Formula; Symmetry; Case; Method; a*; b*; Chroma in the L*a*b* color space; Solar absorptance αs (flat surface) [%]; Visible light transmission (VLT) at 10 nm film thickness [%]; Hyperbolic window width ΔE [eV]
cubic MgZr3N4; Pm-3m; wavelength: 633, thickness: 10; r2SCAN meta-GGA; -7; 71; 71; 37; 75; 0.00